Computed values

[DD-PBE0 on HSE06 geometries] α-quartz germania (No. 152), Y replacing Ge, net charge +1, spin quantum number 1, approx. C1 local symmetry (remark: a lower, rearranged state exists; the ground state is unsure): net spin on all the Ge atoms = -0.01 electrons, net spin on all the O atoms = 2.02 electrons, net spin on all the Y atoms = -0.01 electrons
[HSE06] zinc-blende SiGe, Pd replacing Si, ordered alloy phase, net charge -1, electron spin 1/2, defect symmetry close to C1 (remark: not the lowest state that a search found; the ground state is unsure; sensitive to the k-mesh): net spin on all the Ge atoms = 0.50 electrons, net spin on all the Pd atoms = 0.23 electrons, net spin on all the Si atoms = 0.27 electrons